WC gives O substituting for N (site 3 of 4) in alpha-Si3N4 (space group P31c) (1 in 16) (remark: doubtful: it includes the strain energy of another functional's geometry) a substitution energy of 1.18 eV.
PBEsol predicts that Cd_In (site 2 of 3) in In₃GaP₃As (space group Cm) (1 of 12 replaced) has a substitution energy of 0.84 eV.
PET-OMat-S (machine-learned potential) gives Cl_S in Sn₂SeS₃ (space group R3̄m) (1 of 12 replaced) a substitution energy of -0.81 eV.
SevenNet-l3i5+D3(BJ) (machine-learned potential) predicts that Cl_S (site 1 of 2) in Al₄TeSeS₂ (space group P3m1) (1 of 8 replaced) has a substitution energy of 0.14 eV.
WC predicts that I_Se in WMo₃Se₂Te₆ (space group P6̄m2) (1 of 6 replaced) (remark: doubtful: it includes the strain energy of another functional's geometry) has a substitution energy of 1.07 eV.
PBE predicts that Mn_Ni in CdI2-type NiTe₂ (1 of 9 replaced) (remark: doubtful: it includes the strain energy of another functional's geometry) has a substitution energy of 0.29 eV.
r²SCAN gives In_Hg in KHgSb (space group P6̄m2) (1 of 8 replaced) (remark: doubtful: it includes the strain energy of another functional's geometry) a substitution energy of 0.48 eV.
PET-MAD-S 1.6+D3(BJ) (machine-learned potential) gives I substituting for Se in 1T-SnSe2 (space group P-3m1) (1 in 18) a substitution energy of -0.30 eV.
PBE predicts that Pb_Ga in Ag₂Ga₂TeSe₃ (space group Fmm2) (1 of 8 replaced) (remark: doubtful: it includes the strain energy of another functional's geometry) has a substitution energy of 0.89 eV.
r²SCAN gives Pd_Ir (site 1 of 2) in HfTiIr₂Si₄ (space group Pm) (1 of 8 replaced) (remark: doubtful: it includes the strain energy of another functional's geometry) a substitution energy of 0.08 eV.
PBE predicts that Ge_As in CuAu-I ordered InGaAs₂ (space group P4̄m2) (1 of 16 replaced) (remark: doubtful: it includes the strain energy of another functional's geometry) has a substitution energy of 1.11 eV.
PBEsol predicts that Au_Zn in Cd₂ZnS₂Se (space group P3m1) (1 of 4 replaced) (remark: doubtful: it includes the strain energy of another functional's geometry) has a substitution energy of 2.48 eV.
PET-OMAD-S (machine-learned potential) predicts that Si substituting for As in InGaAsSb (space group P3m1) (1 in 9) has a substitution energy of 0.77 eV.
PBE predicts that vanadium at the Te position in HgTeWO₆ (space group P4̄2₁m) (1 of 4 replaced) (remark: doubtful) has a substitution energy of -2.74 eV.
LDA predicts that P_As in WZ AlAs (1 of 24 replaced) (remark: doubtful: it includes the strain energy of another functional's geometry) has a substitution energy of -0.23 eV.
r2SCAN+D4 predicts that Br_Cl in cubic antiperovskite Na₃OCl (1 of 8 replaced) has a substitution energy of 0.25 eV.
PET-OMat-S (machine-learned potential) gives Mg_Ga (site 2 of 4) in Ga₄N₃P (space group P3m1) (1 of 16 replaced) a substitution energy of -0.98 eV.
PET-OMAD-S (machine-learned potential) gives Al_Ga (site 2 of 3) in Y₂CuGa₈ (space group Cmmm) (1 of 24 replaced) a substitution energy of 0.19 eV.
PET-MAD-S 1.6+D3(BJ) (machine-learned potential) predicts that Te_S (site 4 of 7) in Sn₄S₇Se (space group P1) (1 of 14 replaced) has a substitution energy of 0.93 eV.
PBEsol gives Bi substituting for Se in Cd2SSe (space group P3m1) (1 in 9) a substitution energy of 2.64 eV.
PBEsol predicts that Zn_Al (next to 8 Al and 4 Cu) in Al₂Cu (space group P2/m) (1 of 24 replaced) has a substitution energy of 0.07 eV.
PBEsol gives Si_Sb in Ca₄In₄SbAs₃ (space group R3m) (1 of 4 replaced) (remark: doubtful) a substitution energy of 1.16 eV.
PBEsol gives Cu_Co in CoNi₃O₄ (space group P2/m) (1 of 4 replaced) a substitution energy of 0.27 eV.
PET-OMat-S+D3(BJ) (machine-learned potential) predicts that Al_Si (site 1 of 2) in TiSiC₂ (space group P3m1) (1 of 8 replaced) has a substitution energy of 1.25 eV.
PBE gives La substituting for Y in rock-salt YSb (space group Fm-3m) (1 in 16) (remark: doubtful: it includes the strain energy of another functional's geometry) a substitution energy of 0.03 eV.
PBE predicts that As_S (3-fold site) in a sheet of Bi₄S₃Te₃ (1 of 6 replaced) has a substitution energy of 1.39 eV.
r²SCAN gives Zn_Sb in CsRbAgSbCl₆ (space group F4̄3m) (1 of 4 replaced) (remark: doubtful) a substitution energy of -0.76 eV.
LAK gives Ga_Al in SrAlSi (space group P6̄m2) (1 of 8 replaced) (remark: doubtful: it includes the strain energy of another functional's geometry) a substitution energy of -0.18 eV.
r²SCAN gives Mn_Ga (site 1 of 4) in InGa₂N₃ (space group P3m1) (1 of 12 replaced) (remark: doubtful: it includes the strain energy of another functional's geometry) a substitution energy of 1.10 eV.
PBE predicts that Mn_Sn in SnGe₅ (space group P3m1) (1 of 4 replaced) has a substitution energy of 1.20 eV.
LAK predicts that Hf_Mn in MnB₂ (space group P6/mmm) (1 of 8 replaced) (remark: doubtful: it includes the strain energy of another functional's geometry) has a substitution energy of -1.33 eV.
PBE predicts that Hg_Ag (site 2 of 2) in K₂Ag₂SiGeO₆ (space group C2) (1 of 6 replaced) (remark: doubtful: it includes the strain energy of another functional's geometry) has a substitution energy of 0.95 eV.